DFT results

At the GGA-PBEsol level, V3P [I-4] shows a wavenumber of the lowest-lying optical phonon at the Brillouin zone centre (negative if imaginary) of 101.0 cm^-1. At the SevenNet-0 (machine-learned potential) level, Ta3Mo4Cr [P4/mmm] shows a wavenumber of the lowest-lying optical phonon at the Brillouin zone centre (negative if imaginary) of 47.66 cm^-1. At the PET-MAD-S 1.6 (machine-learned potential) level, Au3CuIn2Sn6 [P-3m1] shows a wavenumber of the lowest-lying optical phonon at the Brillouin zone centre (negative if imaginary) of 16.36 cm^-1. At the MACE-MPA-0 (machine-learned potential) level, MnZrS3 [P2_1/m] shows a wavenumber of the lowest-lying optical phonon at the Brillouin zone centre (negative if imaginary) of 68.02 cm^-1.